First-principles data

Calculations on Eu2RbF7 (space group Cmmm) with r²SCAN yield a magnetic moment per atom of 0.0 Bohr magnetons per atom.
Calculations on RbGdBeSe3 (space group Cmcm) with r2SCAN+rVV10 yield a conduction-band density-of-states effective mass of 0.89 mₑ, an effective density of states at the conduction band edge at 300 K of 2.1e+19 per cm³, an energy offset of the next same-spin conduction band of 0.09 eV, an effective mass (holes) of 0.77 mₑ, a valence band DOS mass of 1.6 mₑ and a Nv at 300 K of 5.3e+19 per cm³.
Calculations on β-cadmium oxalate with r²SCAN yield a me* along c of 2.2 mₑ, an electron effective mass me* along the b direction of 5.4 mₑ and an effective electron mass along a* of 38 mₑ.
Calculations on Bi2Mg2Ra (space group P-3m1) with r2SCAN+rVV10 yield a distance to the convex hull of 0.0 meV per atom, an E_coh per atom of 2.82 eV atom⁻¹, a density of 6.54 g cm⁻³ and a formation enthalpy with spin-orbit coupling of -0.717 eV atom⁻¹.
Calculations on HfNb2C3 (space group P-3m1) with r²SCAN yield a N(EF) of 0.26 per eV per atom.
Calculations on AgAcS2 (space group P21/c) with r²SCAN yield a calculated direct gap Eg^dir of 2.03 eV and a calculated SOC-corrected band gap of 1.84 eV.
Calculations on Pt8Y3La (space group P3m1) with r²SCAN yield an ε2^inter(3 eV) of 16 and an ε2^inter(5 eV) of 7.2.
Calculations on Sc6IrO12 (space group R-3) with r²SCAN yield an Ir-projected spin moment magnitude from a calculation with spin-orbit coupling of 1.11 μB.